First-principles data

r2SCAN+rVV10 run on hexagonal GST (No. 164) finished: electron mass (in the ab plane) = 0.12 m_e, electron mass (along c) = 0.51 m_e
r²SCAN run on La₂NiAu (No. 31) finished: absorption of a small sphere in water (400 to 700 nm) = 18 μm²/μm³, absorption of a small sphere in water (700 to 1350 nm) = 5.1 μm²/μm³
r²SCAN run on La₃Ga₃Al₂SnO₁₄ (No. 150) finished: mean Bader charge (La) = 2.24 e, mean Bader charge (Ga) = 1.96 e, mean Bader charge (Al) = 2.55 e, mean Bader charge (Sn) = 2.57 e, mean Bader charge (O) = -1.45 e
r2SCAN+rVV10 run on Tl₂AgGdI₆ (No. 147) finished: energy of formation = -0.96 eV per atom